Simulation summary

r2SCAN ΔSCF predicts that a magnesium dopant on an indium site complexed with a molybdenum dopant on an indium site (Mg_In–Mo_In) in bixbyite diindium trioxide [Ia-3] (charge +2, on the In site with 6 O at 2.18 Å and the In site with 6 O at 2.13 to 2.23 Å, atom: Mo with 6 O at 1.82 to 2.16 Å, part of the defect) (remark: such values missed their lab check, which had only other elements) has a Mo 3d BE shift due to initial-state effects, relative to the Mo-on-In defect at q = +3 of -0.38 eV.